Rb8Hf4AsF21 [P3m1] by r²SCAN -> mass per unit volume 4.80 g cm⁻³, energy above the convex hull of competing phases 44 meV per atom, cohesive energy 5.00 eV atom⁻¹